Simulation summary

Crystal & Space group & System & observed & Theory & Resistivity ρ at 300 K [micro-ohm cm] \\
\hline
Nb3W5 & #65 & - & - & DFT (r2SCAN) & 4.1 \\
Zr3MoAu2 & #123 & - & - & DFT (r2SCAN) & 57.9 \\
Ta2W3Mo4 & #164 & - & - & DFT (PBEsol) & 6.2 \\
L12 ScIr3 & #221 & - & - & DFT (r2SCAN) & 21.4 \\
CaPd5Si & #123 & - & - & DFT (r2SCAN) & 7.7 \\
TiTaAl6 & #12 & - & - & DFT (r2SCAN) & 16.3 \\
MgLaAu2Zn2 & #164 & - & - & DFT (r2SCAN) & 35.7 \\
Ag2Al & C2/c & on the lattice of Ag2In & unstrained Ag2Al (P63/mmc): resistivity 29.7 μΩ cm (298 K) & DFT (PBEsol) & 11.7 \\